Calculated properties

Na₂CuFeO₄ (P4₂/m) | r2SCAN+U | crystal density 3.62 g/cm^3 | signed distance to the hull of all other phases (positive above) 141 meV per atom
Mg5CoO6 (C2/m) | r2SCAN+U | crystal density 4.09 g/cm^3 | signed distance to the hull of all other phases (positive above) 2 meV per atom
Ba₂SrFe₂O₆ (I4/mmm) | r²SCAN | crystal density 5.82 g/cm^3 | E_coh per atom 5.41 eV per atom
MnPtF6 (R-3) | r²SCAN | crystal density 5.70 g/cm^3 | signed distance to the hull of all other phases (positive above) -10 meV per atom | E_coh per atom 3.88 eV per atom [experiment: density = 5.64 g/cm³ (LiSbF6 type, powder)]
CuFe₂S₃ (Imm2) | r²SCAN | crystal density 4.11 g/cm^3 | signed distance to the hull of all other phases (positive above) 23 meV per atom | E_coh per atom 4.20 eV per atom | electronic density of states at the Fermi level N(EF) 0.23 per eV per atom [experiment: CuFe2S3 (cubanite, Pnma): density = 4.11 g/cm³]
Ta₇Ni₁₆Be₆ (Fm-3m) | r²SCAN | crystal density 11.20 g/cm^3 | signed distance to the hull of all other phases (positive above) 46 meV per atom | E_coh per atom 5.61 eV per atom | electronic density of states at the Fermi level N(EF) 0.73 per eV per atom
Ba₂Pd₄GaSn (Pmm2) | GGA-PBEsol | crystal density 7.69 g/cm^3 | electronic density of states at the Fermi level N(EF) 0.38 per eV per atom
Mn₂F₇ (C2) | r2SCAN+rVV10 | crystal density 3.84 g/cm^3 | E_coh per atom 4.18 eV per atom
Ni₃ReO₆ (R3) | r2SCAN+rVV10 | crystal density 7.68 g/cm^3 | E_coh per atom 5.37 eV per atom | electronic density of states at the Fermi level N(EF) 0.374 per eV per atom
wurtz-stannite Li₂CdSiS₄ | r2SCAN+rVV10 | crystal density 2.88 g/cm^3 | signed distance to the hull of all other phases (positive above) -30 meV per atom | E_coh per atom 3.85 eV per atom [experiment: density = 2.88 g/cm³ (orthorhombic, X-ray density)]
CeSi₂ (I4₁/amd) | GGA-PBE | crystal density 5.47 g/cm^3 | signed distance to the hull of all other phases (positive above) -55 meV per atom | E_coh per atom 5.15 eV per atom | electronic density of states at the Fermi level N(EF) 1.65 per eV per atom [experiment: density = 5.41 g/cm³]
BiMnS₂Br (C2/m) | r2SCAN+rVV10 | crystal density 5.85 g/cm^3 | signed distance to the hull of all other phases (positive above) -16 meV per atom | E_coh per atom 3.58 eV per atom
Pb₂BeO₃ (P321) | GGA-PBE | crystal density 5.49 g/cm^3 | signed distance to the hull of all other phases (positive above) 67 meV per atom | E_coh per atom 4.74 eV per atom
K₂TcOCl₄ (P4/mmm) | r2SCAN+rVV10 | crystal density 2.89 g/cm^3 | signed distance to the hull of all other phases (positive above) 43 meV per atom | E_coh per atom 3.89 eV per atom
Mn2NiPd (I4/mmm) | GGA-PBE | crystal density 8.65 g/cm^3 | signed distance to the hull of all other phases (positive above) 38 meV per atom | E_coh per atom 4.25 eV per atom | electronic density of states at the Fermi level N(EF) 0.17 per eV per atom
Nb₃B₃C (Cmcm) | r²SCAN | crystal density 7.32 g/cm^3 | E_coh per atom 7.28 eV per atom | electronic density of states at the Fermi level N(EF) 0.22 per eV per atom
MgAl2H8 (P-3m1) | r2SCAN+rVV10 | crystal density 1.07 g/cm^3 | signed distance to the hull of all other phases (positive above) 56 meV per atom | E_coh per atom 2.62 eV per atom [experiment: density = 1.1 g/cm³]
Ta₃O₇F (Cmm2) | r²SCAN | crystal density 8.43 g/cm^3 | signed distance to the hull of all other phases (positive above) -11 meV per atom | E_coh per atom 7.22 eV per atom
CuPt₃O₆ (Cmmm) | r²SCAN | crystal density 11.06 g/cm^3 | E_coh per atom 4.45 eV per atom | electronic density of states at the Fermi level N(EF) 0.16 per eV per atom
TlAsF6 (R-3) | r²SCAN | crystal density 5.39 g/cm^3 | signed distance to the hull of all other phases (positive above) -175 meV per atom | E_coh per atom 3.61 eV per atom
Fe4N3 (R-3m) | r²SCAN | crystal density 5.85 g/cm^3 | signed distance to the hull of all other phases (positive above) 132 meV per atom | E_coh per atom 4.72 eV per atom | electronic density of states at the Fermi level N(EF) 0.35 per eV per atom
NaLi3CrO5 (P-1) | r²SCAN | crystal density 3.11 g/cm^3 | signed distance to the hull of all other phases (positive above) 77 meV per atom | E_coh per atom 4.34 eV per atom
ScMg2H7 (I4/mmm) | r²SCAN | crystal density 2.14 g/cm^3 | signed distance to the hull of all other phases (positive above) 83 meV per atom | E_coh per atom 2.70 eV per atom | electronic density of states at the Fermi level N(EF) 0.03 per eV per atom
MnFeSiN₃ (Cc) | r²SCAN | crystal density 4.60 g/cm^3 | signed distance to the hull of all other phases (positive above) 30 meV per atom | E_coh per atom 5.20 eV per atom
LaCu₃Hf₄O₁₂ (Im-3) | r²SCAN | crystal density 8.65 g/cm^3 | signed distance to the hull of all other phases (positive above) 85 meV per atom | E_coh per atom 6.63 eV per atom | electronic density of states at the Fermi level N(EF) 0.43 per eV per atom
Ca₂YCuS₄ (C2/m) | r²SCAN | crystal density 3.47 g/cm^3 | signed distance to the hull of all other phases (positive above) 23 meV per atom | E_coh per atom 5.02 eV per atom
Mn₃Si (P6₃/mmc) | r²SCAN | crystal density 6.36 g/cm^3 | E_coh per atom 3.80 eV per atom | electronic density of states at the Fermi level N(EF) 0.50 per eV per atom [experiment: Mn3Si (high temperature form): density = 6.6 g/cm³ (pycnometry)]
HfNbBe₂B₂ (P6₃/mmc) | r²SCAN | crystal density 8.11 g/cm^3 | E_coh per atom 6.14 eV per atom | electronic density of states at the Fermi level N(EF) 0.26 per eV per atom
La₂Rh₂Sn₃Ge (Amm2) | r²SCAN | crystal density 7.97 g/cm^3 | E_coh per atom 4.91 eV per atom | electronic density of states at the Fermi level N(EF) 0.457 per eV per atom
BaRh2B2C (I4/mmm) | GGA-PBE | crystal density 7.52 g/cm^3 | signed distance to the hull of all other phases (positive above) 212 meV per atom | E_coh per atom 5.82 eV per atom | electronic density of states at the Fermi level N(EF) 0.73 per eV per atom
LuAl₃O₆ (R3) | r²SCAN | crystal density 6.14 g/cm^3 | signed distance to the hull of all other phases (positive above) 112 meV per atom | E_coh per atom 6.58 eV per atom
CaB₂C₂ (I4/mcm) | r²SCAN | crystal density 2.68 g/cm^3 | signed distance to the hull of all other phases (positive above) 11 meV per atom | E_coh per atom 6.36 eV per atom